Computed values

Mg6Se2STe3 (No. 157) by HSE06 => energy of mixing from Mg2SeTe and Mg2STe in the P3m1 structure -1.150 meV/atom